Computed values

Task: estimate the rev-vdW-DF2//r2SCAN+rVV10 result for the etch step (*Ge)SiF3 + *Ge-F → *Ge + *Ge + SiF4(g) (SiF4 leaving, with a neighbour's F; once the site has reacted with 2 F2; Ge in place of two of the site's Si neighbours) on Si(100)-(2×1), with one F on each dimer atom (1.18 nm² cell) (remark: not checked against measurements).
Answer: ΔE_rxn (to adsorbed products) -0.74 eV